Simulation summary

PBEsol ΔSCF on r²SCAN+rVV10 geometries gives a surface Hf atom (bonded to 6 O, and to N of the adsorbate; 1.8 Å below the adsorbate-free surface's top heavy atom; one of 2 alike) beside the adsorbed product of the step O-Hf(NMe2)3* + H2O → O-Hf(NMe2)2(OH)* + HNMe2 (earlier: Hf(NMe2)4 binds at O-H and loses NMe2 as HNMe2) on hydroxylated (-111) surface of monoclinic HfO<sub>2</sub> with 2.3 terminal and 2.3 bridging OH groups per nm² (adsorbate coverage of 0.76 per nm²) (remark: its lab check passed, but had no case like this; the product may have lower forms; less sure for a transition metal in a compound) a core-level Hf 4f7/2 binding-energy shift (relative to the substrate's own line) of 0.00 eV.